First-principles data

ordered SrZr0.5Ti0.5O3 (C2/m), neutral point defect V_Zr, 40-atom cell by r²SCAN (remark: doubtful: the moment doesn't fit the electron count, so bands are partly filled on this k-mesh) -> net μ_spin per cell 3.778 μ_B, max. atomic spin moment ms 0.725 μ_B
MgCa2BaSi2O8 (P-3), point defect Ag_Ca, 1 in 6 by mBJ -> net μ_spin per cell 1 μ_B, max. atomic spin moment ms 0.526 μ_B
beta-Sr2SiO4 (P21/c), point defect Re_Sr (17-fold site), 1 in 16 by r²SCAN+D3(BJ)-ATM -> net μ_spin per cell 3 μ_B, max. atomic spin moment ms 1.768 μ_B
BaCrS2 (P4/nmm), Cs substituting for Ba, 1 in 8 by GGA-PBEsol (remark: doubtful: the moment doesn't fit the electron count, so bands are partly filled on this k-mesh) -> net μ_spin per cell 0.555 μ_B, max. atomic spin moment ms 3.044 μ_B
ordered Mg0.375Cd0.625Te (Pm), neutral point defect V_Mg (site 3 of 3), 32-atom cell by GGA-PBEsol (remark: doubtful) -> net μ_spin per cell 0.355 μ_B, max. atomic spin moment ms 0.059 μ_B
CrPS4 (C2/m), As substituting for P, 1 in 6 by r²SCAN+rVV10 -> net μ_spin per cell 18 μ_B, max. atomic spin moment ms 2.846 μ_B
LuKO2 (R-3m), neutral point defect V_Lu, 28-atom cell by TM -> net μ_spin per cell 3.001 μ_B, max. atomic spin moment ms 0.269 μ_B
wolframite TaInO4 (P2/c), point defect Y_Ta, 1 in 4 by r²SCAN+D3(BJ)-ATM -> net μ_spin per cell 2 μ_B, max. atomic spin moment ms 0.596 μ_B
α-USrO4, point defect Cl_O (10-fold site), 1 in 16 by LMBJ -> net μ_spin per cell 1 μ_B, max. atomic spin moment ms 0.377 μ_B
SnS2 (Fd-3m), point defect Cu_Sn, 6.25% Cu by r²SCAN -> net μ_spin per cell 1 μ_B, max. atomic spin moment ms 0.299 μ_B
fergusonite NbLaO4 (C2/c), point defect Fe_Nb, 1 in 4 by vdW-DF2 -> net μ_spin per cell 3 μ_B, max. atomic spin moment ms 2.199 μ_B
MoMgN2 (P63/mmc), point defect Sr_Mo, 1 in 8 by HSE06 (remark: doubtful) -> net μ_spin per cell 2.222 μ_B, max. atomic spin moment ms 0.407 μ_B